Computed values

Formula  Symmetry  Functional  Absorption cross section per particle volume (C_abs/V) for a small sphere immersed in water, 400 to 700 nm [μm²/μm³]  Absorption cross section per particle volume (C_abs/V) for a small sphere immersed in water, 700 to 1350 nm [μm²/μm³]
Ge2IrPdSr  P4/nmm, no. 129  r²SCAN  29  4.7
Sc2TiNiCu2Al3  Amm2  r²SCAN  16  4.0
CGeNTi3  P-3m1, no. 164  r²SCAN  17  4.4
Ba2MgZn3  Cmcm, no. 63  r²SCAN  20  5.8
Al4La2MgPt3  P-4m2, no. 115  r²SCAN  25  5.9
Sc2N  P63mc  r²SCAN  24  9.0
NbReSi  Ima2, no. 46  r²SCAN  8.0  3.1
BaCuHf2P4  Cmcm, no. 63  r²SCAN  14  5.8